First-principles data

Ti4GaSn [P-6m2]
functional: DFT-HSE06
remark: doubtful: the k-mesh, or the interpolation on it, may be too coarse
average DOS within approximately ±0.2 eV of the Fermi level: 0.555 states/eV per atom

Sr2MgZr3N6 [C2/m]
functional: DFT (LDA)
harmonic mean of the directional hole effective masses: 0.427 m₀

TiSnPtS$_{6}$ [P3m1, no. 156]
functional: DFT (LDA)
remark: doubtful: the gap is so narrow that the bands may be inverted
harmonic mean of the directional hole effective masses: 1.428 m₀

AlB$_{3}$P$_{2}$As$_{2}$ [P3m1, no. 156], biaxially strained by +1% in the (0001) plane
functional: PET-OMat-S (machine-learned potential)
atomic volume: 14.9 Å³ per atom

BiSeO [I4/mmm, no. 139]
functional: DFT (LDA)
remark: doubtful: it includes the strain energy of another functional's geometry
E$_{form}$: -0.91 eV per atom

ordered SnS0.5Se0.5Te [P3m1, No. 156], ε_biax = -1% in the (0001) plane
functional: LDA (VWN)
average DOS within approximately ±0.2 eV of the Fermi level: 0.339 states/eV per atom

Cs2BaMnBr6 [P-3m1]
functional: DFT-r2SCAN
E$_{form}$: -2.04 eV per atom

Ta4Cr [R-3m]
functional: DFT-PBEsol
remark: without LO-TO splitting
top zone-centre optical mode: 217 cm^-1

half-Heusler TaIrGe
functional: DFT-PBEsol
remark: without LO-TO splitting
top zone-centre optical mode: 209 cm^-1

YZnIn$_{2}$ [P4/mmm, no. 123]
functional: PET-OMat-S (machine-learned potential)
elastic tensor component C$_{44}$: 32.85 GPa
Poisson's ratio (Hill): 0.273
v$_{L}$ (polycrystal): 3.629 km s⁻¹
speed of sound (shear waves, polycrystal): 2.029 km s⁻¹
θ$_{D}$ from the mean sound velocity: 236.9 K

Cu$_{2}$TlAlOSe$_{3}$ [P1, no. 1]
functional: DFT-HSE06
atomic volume: 20.5 Å³ per atom

ZrPtCoZn [I$\bar{4}$m2, no. 119]
functional: MS-B86bl
atomic volume: 15.3 Å³ per atom

Hg$_{3}$S$_{2}$Se [C2/c, no. 15]
functional: DFT-r2SCAN
electron effective mass m*: 0.34 m₀

Fr$_{2}$CdTe$_{2}$ [Ibam, no. 72], in the Fr$_{2}$ZnTe$_{2}$ lattice
functional: DFT-PBEsol
computed bandgap energy: 1.72 eV

LiAgSe [Cmme, no. 67]
functional: DFT-PBEsol
remark: without LO-TO splitting
top zone-centre optical mode: 364 cm^-1

SiGe$_{7}$ [P$\bar{4}$m2, no. 115]
functional: DFT (LDA)
remark: without LO-TO splitting
top zone-centre optical mode: 401 cm^-1

CuSbAs$_{2}$ [I$\bar{4}$2d, no. 122]
functional: DFT-PBEsol
remark: without LO-TO splitting
top zone-centre optical mode: 243 cm^-1

Ta2Se3 [P21/m], +1.2% biaxial strain in the (100) plane
functional: DFT-HSE06
average DOS within approximately ±0.2 eV of the Fermi level: 0.286 states/eV per atom
ΔE vs. the undeformed cell: 2.604 meV per atom
average in-plane normal stress (+ tensile, − compressive): 1.684 GPa

Cs2NaInBr6 [Fm-3m]
functional: DFT-PBEsol
atomic volume: 34.0 Å³ per atom

HfPtNiZn [F$\bar{4}$3m, no. 216]
functional: DFT-HSE06
compression modulus: 173 GPa

Ti$_{2}$Ru$_{4}$NiAl$_{3}$ [P4mm, no. 99]
functional: DFT-PBEsol
remark: without LO-TO splitting
top zone-centre optical mode: 382 cm^-1

Na2AuH5 [I4mm]
functional: DFT-r2SCAN
E$_{form}$: -0.15 eV per atom

Cs3KLi2P2 [Pm]
functional: vdW-DF
electron effective mass m*: 0.22 m₀

VCrPt4 [Pmmm]
functional: v2-sregTM
average DOS within approximately ±0.2 eV of the Fermi level: 0.783 states/eV per atom
spin polarization near E$_{F}$: 23.07 %
maximum spin magnetic moment on a single atom: 2.230 Bohr magnetons